DFT results

When F⁻-induced rupture of the Si–Si bond in the model SiGe cluster Si(GeH3)(SiH3)(OH)-SiH3 in water (3 additional explicit H₂O, etchant at 1 mol L⁻¹, associative reaction path) is calculated with ωB97M-V/C-PCM//B3LYP-D4 (remark: this method missed its lab check; the change with temperature is unreliable), the common logarithm of the transition-state theory (TST) rate per bond per second in 1 molar etchant at 80 °C is 2.5. We ran transition-state theory on r²SCAN+rVV10 on (ethylcyclopentadienyl)(pyrrolyl)ruthenium adsorbed on clean cobalt (0001) surface (0.84 nm² supercell, gas pressure 10 Pa) (remark: crowded by its periodic images; the adsorbed molecule has a nearly broken bond) and found that its log10(θ) at adsorption-desorption equilibrium for the intact molecule, 250 °C, reactions ignored is 0.0.